Calculated properties

LAK on r2SCAN geometries run on amorphous InGaZnO4 quenched at 270 K/ps, H atom (neighbours Ga at 1.79 Å (which has 4 O), In at 1.94 Å (4 O); nearest O at 2.53 and 2.64 Å) at an O vacancy holding one H (charge +1; as H on metal; the missing O was bonded to 2 In and 1 Ga; nearest metals Ga at 1.5 Å, In at 2.2 Å, In at 2.7 Å, Ga at 3.5 Å and Ga at 3.6 Å) (remark: such values missed their lab check, which had only other elements; a learned potential made the glass) finished: C_Q (e²qQ/h) of ²H = 0.059 MHz, EFG asymmetry parameter η = 0.18